DFT results

## Ba3MgSn3 (space group C2/m)
r²SCAN results
magnetization M: 0.00 μ_B/atom

## Sc2Ir3Ga9 (space group Cmcm)
r²SCAN results
magnetization M: 0.00 μ_B/atom

## PPrS (space group Pnma)
r²SCAN+rVV10 results
remark: 4f moments left out
magnetization M: 0.00 μ_B/atom

## beta-Sn (space group I41/amd)
r²SCAN+rVV10 results
magnetization M: 0.00 μ_B/atom

## SSc2Si (space group R-3m)
r²SCAN results
magnetization M: 0.00 μ_B/atom

## lead dioxide (space group Pnma)
r²SCAN+rVV10 results
magnetization M: 0.00 μ_B/atom

## calcium ferrite-type magnesium aluminate
r²SCAN0 results
magnetization M: 0.00 μ_B/atom

## Ag2HgS2SnTe2 (space group C2)
r²SCAN results
magnetization M: 0.00 μ_B/atom

## Mg3Nb6O11 (space group P-3m1)
r²SCAN results
magnetization M: 0.00 μ_B/atom

## AsPSr3 (space group P21/c)
r²SCAN results
magnetization M: 0.00 μ_B/atom

## α-molybdenum disilicide
r²SCAN results
magnetization M: 0.00 μ_B/atom

## Er3InN (space group Pm-3m)
GGA-PBEsol results
remark: 4f moments left out
magnetization M: 0.00 μ_B/atom

## Zr3Sn7O20 (space group Cmmm)
r²SCAN results
magnetization M: 0.00 μ_B/atom

## Cu2CdSiTe2Se2 (space group Fmm2)
r²SCAN results
magnetization M: 0.00 μ_B/atom

## NiSi3Th2 (space group P-6m2)
r²SCAN results
magnetization M: 0.00 μ_B/atom

## MgSbScTe (space group P63mc)
r²SCAN+rVV10 results
magnetization M: 0.00 μ_B/atom